1. quartz-type GeO2, F-for-O substitution (F_{O}), total magnetic moment 1 μB for q = 0 and 0 μB for q = -1, metastable configuration at q = 0: DD-r2SCAN + one-dimensional multiphonon theory with HSE06 coupling (remark: one charge is never the lowest (negative U); it has rearranged away from the named sites; one vibration describes it poorly; near or past the s-wave limit, so it only shows fast capture; such values missed their lab check badly, and real capture can be far faster) direct nonradiative multiphonon electron capture cross section at room temperature, initial charge state 0 5.3e-13 cm²
2. gas-phase silylation Ir(Me-amd)(CO)2 + Si2H6 → Ir(SiH3)(CO)2 + SiH3N(C(CH3)(NCH3))(CH3), Me-amd: N,N'-dimethylacetamidinate: PW6B95-D3(BJ)//ωB97X-D3(BJ) (remark: not checked against measurements) 298 K enthalpy of the transition structure for elementary step 2 of 2 on the singlet PES relative to infinitely separated reactants 10.7 kJ mol⁻¹
3. SiH2Cl2 adsorbed on an IrSi(011) slab (axes b < a < c), Si-terminated and precovered with 7.6 Si per nm², slab cell with a surface area of 1.57 nm²: rev-vdW-DF2 q_Bader(ads) -0.06 e, adsorbate-induced work function change 0.06 eV, highest unscaled harmonic adsorbate frequency ω_max 2211 1/cm
4. HfZrO4 (space group Pc), vacancy of O next to a vacancy of Zr, on the O site with 1 Hf + 2 Zr neighbours at a mean 2.11 Å, net spin 1 μB at charge +1 and 0 μB at charge 0, in a metastable form at charge +1: DFT-r2SCAN (remark: from an extrapolated curve; such values missed their lab check) Franck–Condon shift dFC in charge state +1, from the geometry of charge state 0 0.86 eV, dimensionless Huang–Rhys coupling constant S for the defect relaxing in charge state +1 from its charge 0 geometry 25
5. VSi2 (space group P6222), P migration by the interstitial mechanism, on the way P takes a site of Si and pushes that atom out: r2SCAN+rVV10 on rescaled r2SCAN geometries (remark: not checked against measurements; a lower path may have been missed) classical energy barrier to three-dimensional migration (no ZPE) 1.50 eV, ZPE-corrected 3D migration barrier (ZPE from r2SCAN) 1.46 eV
6. dissociation of adsorbed N2H4 into adsorbed NH2NH and H on Cl-precovered Mo(110) (5.3 Cl atoms per nm²), slab cell with a surface area of 1.12 nm²: harmonic transition-state theory on optB88-vdW//rev-vdW-DF2 (remark: the same calculation in rev-vdW-DF2 missed its lab check on clean surfaces' barriers; the layer rearranges into a higher form than its reference, and a lower one may exist; any barrier to entering the layer is left out) decadic logarithm of the reactive sticking coefficient at 300 °C in the absence of blocking by the layer 0.0
7. bixbyite In2O3, pair made of a Zn-for-In substitution and a Zn-for-In substitution (Zn_{In}–Zn_{In}), net charge -1, electron spin 1/2, host In sites with 6 bonds to O averaging 2.18 Å and 6 averaging 2.19 Å, symmetry close to C1: PBEsol on HSE06 geometries (remark: this charge is never the stable one) total spin population on the In atoms -0.01 electrons, total spin population on the O atoms 0.95 electrons, total spin population on the Zn atoms 0.06 electrons
8. F-Si(100)(2×1) with one Si-F bond on each dimer atom, one impact of a neutral 25 eV F atom, impinging along the normal, aimed 0.1 Å from the highest Si, with the line 0.59 Å from an F atom 1.5 Å over the top and 0.10 Å from an Si atom in the top level, surface at 0 K, depths below the host's highest atom (above it negative): r2SCAN molecular dynamics (remark: one trajectory, not a mean) projectile kinetic energy at 24.9 fs 11.65 eV, projectile kinetic energy at 30.9 fs 9.16 eV, projectile kinetic energy at 85 fs 0.54 eV, projectile kinetic energy at 160 fs 0.39 eV, projectile kinetic energy at 329.3 fs 1.42 eV, projectile kinetic energy at 445.1 fs 0.32 eV
9. amorphous Ga-Zn oxide (Ga:Zn = 2:1), O atom (bonded to 2 Ga and 1 Zn; 3.64 Å from the defect) at an O vacancy (charge +2; the missing O was bonded to 2 Ga and 1 Zn; nearest metals Ga at 2.3 Å, Zn at 2.3 Å, Ga at 2.4 Å, Ga at 3.1 Å and Ga at 3.4 Å): DFT-r2SCAN (remark: such values missed their lab check; a learned potential made the glass) nuclear quadrupole coupling constant C_Q of ¹⁷O 5.48 MHz, EFG asymmetry parameter η 0.25
10. gaseous Co(vtms)(CO)(NO), name: carbonyl(nitrosyl)(vinyltrimethylsilane)cobalt: G0W0@ωB97X-D3(BJ)//ωB97X-D3(BJ) (remark: not checked against measurements; spin-contaminated) electron binding energy of occupied level 13, numbered downward from the highest with degenerate levels taken together 11.5 eV, electron binding energy of occupied level 14, numbered downward from the highest with degenerate levels taken together 13.7 eV, electron binding energy of occupied level 15, numbered downward from the highest with degenerate levels taken together 13.9 eV, electron binding energy of occupied level 16, numbered downward from the highest with degenerate levels taken together 13.9 eV, electron binding energy of occupied level 17, numbered downward from the highest with degenerate levels taken together 14.3 eV, electron binding energy of occupied level 18, numbered downward from the highest with degenerate levels taken together 14.7 eV
11. (1,5-cyclooctadiene)(ethylcyclopentadienyl)iridium adsorbed on bare Ir(111), not dissociated, surface concentration 0.63E14 cm-2: vdW-DF2 (remark: partly dissociated, with a bond stretched by over 18%) shortest adsorbate Ir–surface Ir bond length 2.71 angstrom
12. perovskite BaZrO3 with 2 Sc substituting for Zr and 1 O vacancy per 8 formula units, lowest-energy arrangement identified, zero stress, space group P4/mmm: r2SCAN+rVV10 (remark: not checked against measurements; its symmetry isn't settled) relative contribution of O orbitals to the VB edge 0.99, fractional contribution of scandium to the conduction band edge 0.42, fractional contribution of oxygen to the conduction band edge 0.32, fractional contribution of barium to the conduction band edge 0.23
13. amorphous In-Ga-Zn oxide (In:Ga:Zn = 3:1:2), In atom (bonded to 5 O; 3.07 Å from the defect) at an O vacancy holding one H (charge -1; as H on metal; the missing O was bonded to 1 In and 3 Zn; nearest metals Zn at 1.7 Å, Zn at 1.9 Å, In at 2.0 Å, Zn at 2.1 Å and Zn at 3.3 Å): HSE06 on r2SCAN geometries (remark: such values missed their lab check, which had only other elements; a learned potential made the glass; it may ionize in a larger cell; metals trap two of the electrons, and in HSE06 such forms are almost never as stable as charge +1) ¹¹⁵In quadrupolar coupling constant C_Q 159 MHz
14. surface-fluorinated (-111)-oriented monoclinic HfO2 (fluorine areal density 18.3 nm⁻²), C atom (bonded to 3 H and Al; one of 2 alike) of intact adsorbed AlMe3, coverage 0.76 × 10¹⁴ cm⁻²: HSE06 ΔSCF on r2SCAN+rVV10 geometries (remark: not checked against measurements; the surface is metastable, as it has a lower form; partly dissociated, with a bond stretched by over 18%; at best metastable, as a reacted form is lower; a bond of the surface opens) C 1s core-level shift (CLS) referenced to C coordinated by 3 H and Al in the free AlMe3 molecule 0.27 eV
15. diamond(111) with complete H termination of the top C atoms, one H each, ordered monolayer of the alkyne C20H38 (C-H* + R-C≡CH → C-CH=CHR*, R = octadecyl), 5.21 molecules/nm², 2 per cell: rev-vdW-DF2 (remark: this kind of calculation missed its lab check; such changes were mostly too negative) Φ_coated − Φ_uncoated (step in E_vac at zero band bending) -0.41 eV
16. WOF4 + BCl3 → WOClF3 + BCl2F (gas-phase ligand exchange): ωB97X-D3(BJ) molar entropy of the transition structure for elementary step 2 of 2 on the singlet PES relative to the separated reactants (298 K, 1 bar) -162.2 J/(mol K), ZPE contribution to ΔH‡ referenced to infinitely separated reactants (singlet channel, step 2 of 2) 2.5 kJ mol⁻¹
17. parallel bilayer of CdI2-type ZnI2 in AbC BcA stacking, anion positions in capital letters, lowest atomic plane first: r2SCAN+rVV10 (remark: not checked against measurements) VBM with respect to the top-side vacuum level (at 0.22 of the way from Γ to M) -6.341 eV, fraction of the VBM probability density in layer 1 from the bottom 50 %, fraction of the VBM probability density in layer 2 from the bottom 50 %, EC(M) − E_vac,top -4.132 eV, wavefunction weight on layer 1 from the bottom at the conduction band edge Ec 50 %, wavefunction weight on layer 2 from the bottom at the conduction band edge Ec 50 %
18. Al(C2H5)3 on Al/Rh-terminated RhAl(110) with 3.0 preadsorbed PF3 per nm², slab cell with a surface area of 1.01 nm²: rev-vdW-DF2 (remark: this method missed its lab check on clean surfaces; a bond is so stretched that an adsorbate may be little more than its pieces; the layer rearranges into a higher form than its reference, and a lower one may exist; an adsorbed state may be short-lived; it may split as it lands) Ead (negative = bound) -0.99 eV, adsorption energy difference from the bare surface (positive if weaker) 0.75 eV
19. amorphous In-Zn-O with In:Zn = 1:1, In atom (bonded to 5 O; 2.74 Å from the defect) at interstitial H (charge +1; as a hydroxyl; nearest metals Zn at 2.5 Å, Zn at 2.5 Å, In at 2.7 Å, In at 3.0 Å and In at 3.0 Å): DFT-r2SCAN (remark: such values missed their lab check, which had only other elements; a learned potential made the glass) ¹¹⁵In quadrupolar coupling constant C_Q 261 MHz, EFG asymmetry parameter η 0.53
20. a-In–Ga–Zn–O with cation ratio In:Ga:Zn = 4:2:3, O atom (neighbours Ga at 1.91 Å (which has 4 O), Zn at 2.00 Å (3 O), In at 2.13 Å (5 O); 2.35 Å from the defect) at an O vacancy with one H 3.7 Å away (charge -1; as H on metal; the missing O was bonded to 1 In, 1 Ga and 2 Zn; the metals nearest to the vacant site are Zn at 1.6 Å, In at 2.0 Å, In at 2.2 Å, Zn at 2.3 Å and Ga at 3.0 Å): HSE06 on r2SCAN geometries (remark: such values missed their lab check; a learned potential made the glass; it may ionize in a larger cell; metals trap two of the electrons, and in HSE06 such forms are almost never as stable as charge +1) nuclear quadrupole coupling constant C_Q of ¹⁷O 5.15 MHz, EFG asymmetry parameter η 0.68
21. otherwise clean InN(11-20), reaction OH* → O* + H* (decomposition of an adsorbed fragment; the group's H moves to a surface N atom that is three or more bonds from its site, and its O atom bonds to a surface In atom that is two bonds from its site) at two bonded surface atoms (In-OH and N-H), 1.40 nm² cell: transition-state theory on RPBE//r2SCAN+rVV10 (remark: r2SCAN+rVV10 missed its lab check on barriers; the reference surface relaxed to a lower form) decadic logarithm of the kinetic constant for passing over the barrier, k in s⁻¹, at 400 °C 6.8, decadic logarithm of the kinetic constant for passing over the barrier, k in s⁻¹, at 550 °C 7.8, decadic logarithm of the kinetic constant for passing over the barrier, k in s⁻¹, at 700 °C 8.5
22. cubic Y2O3 (space group Ia-3), Ca on Y's site next to a vacancy of O, charge 0, spin 1/2, on the Y site with 6 O at a mean 2.28 Å, about C1 symmetry, nucleus: Y with 5 O at 2.20 to 2.31 Å, 4.24 Å from the atom with the most spin: DFT-HSE06 (remark: the isotropic part lacks core polarization) smallest-magnitude principal component of A(⁸⁹Y) -65.2 MHz, ⁸⁹Y principal hyperfine coupling constant (intermediate in magnitude) -65.8 MHz, ⁸⁹Y principal hyperfine coupling constant (largest in magnitude) -79.7 MHz
23. unfunctionalized TiN(100), ordered monolayer of C6H6O (R-OH → RO* + ½ H2, R = phenyl), 3.74 molecules/nm², 1 per cell: r2SCAN+rVV10 on rev-vdW-DF2 geometries (remark: not checked against measurements) monolayer formation energy per molecule from the uncoated substrate and the vapor (negative values favorable) -1.83 eV, work function Φ of the uncoated substrate 2.80 eV
24. sapphire (Al2O3), Tc-for-Al substitution (Tc_{Al}), charge +2, spin 1, about C1 symmetry, nucleus: O with 1 Tc at 1.85 Å and 3 Al at 1.90 to 2.12 Å, 1.85 Å from the atom with the most spin: DFT-HSE06 ¹⁷O A-tensor eigenvalue of smallest magnitude 4.46 MHz, ¹⁷O HFC principal value Aii (second largest in magnitude) 9.35 MHz, largest-magnitude principal value of the ¹⁷O hyperfine tensor -14.4 MHz, A_iso^core(¹⁷O) 2.56 MHz